{"formula": "CH4 on wurtzite-type ZnO(10-10) bearing 3.0 singly coordinated OH, 3.0 bridging OH and 3.0 molecular H2O per nm²", "case": "adsorbed without dissociation, 0.75/nm²", "xc": "ωB97M-V//r²SCAN+rVV10", "remark": "not checked against measurements", "adsorption energy (negative if bound) [eV]": -0.21}